DFT results

* Sn₂Sr₃Ra in Pmc2₁, #26: r²SCAN Ra-site Vzz 15.2 ×10²¹ V/m², electric field gradient asymmetry η at the radium nucleus 0.30
* Cs₄SbBr in C2/c, #15: r²SCAN+rVV10 Sb-site Vzz 12.1 ×10²¹ V/m², electric field gradient asymmetry η at the antimony nucleus 0.27, Sb NQCC (absolute value) 158 MHz, maximum antimony nuclear quadrupole resonance (NQR) frequency 46.8 MHz, Br-site Vzz -7.32 ×10²¹ V/m², electric field gradient asymmetry η at the bromine nucleus 0.03